First-principles data

rhombohedral Ti7Ca2O16 in R-3 by HSE06 -> theoretical min. direct gap 4.26 eV, theoretical fundamental gap including spin–orbit effects 4.16 eV
monoclinic C2H5IN6PbS in P2_1/c by HSE06 -> theoretical min. direct gap 3.90 eV, theoretical fundamental gap including spin–orbit effects 3.46 eV, theoretical smallest same-k valence-to-conduction gap with SOC 3.49 eV
rhombohedral ULi7O6 in R3 by HSE06 -> theoretical min. direct gap 4.03 eV
stibioclaudetite (SbAsO3) by GW (G0W0@r2SCAN) -> theoretical min. direct gap 5.40 eV, Z factor at the valence band edge 0.78, quasi-particle pole strength at the conduction band bottom 0.82, theoretical fundamental gap including spin–orbit effects 5.26 eV, theoretical smallest same-k valence-to-conduction gap with SOC 5.36 eV